First-principles data

1. monoclinic Te2O2SeS (Pm): MACE-MPA-0+D3(BJ) (machine-learned potential) (remark: doubtful: the cell and its end members may not have kept one structure) excess enthalpy over a mechanical mixture of P21/m TeOSe and P21/m TeOS -4.570 meV per atom
2. monoclinic Te4O4Se3S (Cm): r²SCAN (remark: doubtful: it includes the strain energy of another functional's geometry) excess enthalpy over a mechanical mixture of P21/m TeOSe and P21/m TeOS 1.015 meV per atom